First-principles data

formula, system, functional, remark, result
clean Cu(111), "reaction SiMe(NMe2)3 → SiMe(NMe2)2* + NMe2* (SiMe(NMe2)3 = tris(dimethylamino)(methyl)silane), 0.88 nm² periodic slab model", r²SCAN+rVV10, not checked against measurements, adsorbed-product state energy with respect to the isolated reactants (with annealing of the surface) -0.68 eV
amorphous Si2N2O, "reaction Si-O + HCl → Si-Cl + H-O of one molecule with one Si-O bond, at one 1.63 Å bond picked for a low transition state and for a low product, with the attacked Si bonded to 3 O and 1 N, and the leaving O to 2 Si at an angle of 120° to the bond", rev-vdW-DF2 on r²SCAN+rVV10 geometries, the same calculation in r2SCAN+rVV10 missed its lab check on reaction energies; a learned potential made the glass; the attacked bond doesn't fully break, "reaction energy ΔE referenced to the isolated molecule and the bare glass, negative if favorable -0.24 eV"
the reaction Ti(NH2)F3* → Ti(HF)(NH)F2* on N/Ti-terminated TiN(100), -, rev-vdW-DF2, this method puts whole depositions too far uphill, ΔE of reaction with adsorbates at infinite separation 2.47 eV
a-SiO2 slab with 4.1 surface OH per nm², "reaction WF6 → WF5* + F* (opening one of the surface's Si-O bonds), 1.45 nm² periodic slab model", rev-vdW-DF2//r²SCAN+rVV10, not checked against measurements; one patch of a glass that a learned potential made; the slab has a lower form, "final-state energy with products adsorbed, relative to reactants at infinite separation -0.84 eV"
breakdown of Al(CH2CHCH2)(CH3) already adsorbed on Al/Ir-terminated IrAl(110) into Al(CH2CHCH2)* and CH3*, -, r²SCAN+rVV10//rev-vdW-DF2, this method puts whole depositions too far uphill, ΔE of reaction with adsorbates at infinite separation 0.52 eV
Co(0001) + 7.1 Cl nm⁻² (terrace), "etch step *CoCl + *Cl → CoCl2(g) (the Co is an adatom, and takes Cl from the terrace), in-plane supercell area: 0.84 nm2", r²SCAN+rVV10, not checked against measurements, reaction energy to the adsorbed product in its most stable configuration found -0.14 eV
the reaction Zn(C2H5)* + RuOF4* → Zn(C2H5)F* + RuOF3* on Ru(0001), -, r²SCAN+rVV10//rev-vdW-DF2, this method puts whole depositions too far uphill, ΔE of reaction with adsorbates at infinite separation -0.43 eV
"CH2NH(a) → CH2N(a) + H(a) on the Si-terminated (111) face of TiSi2, Strukturbericht C54", -, optB88-vdW//rev-vdW-DF2, not checked against measurements, ΔE of reaction with adsorbates at infinite separation 0.24 eV